Computed values

crystal; system; method; (-/2-) double acceptor level above the valence band [eV]; (-/2-) double acceptor level below the conduction band [eV]
diamond (C); Co_C center, total magnetic moment 2 μB for q = -1 and 3 μB for q = -2; HSE06; 4.51; 0.79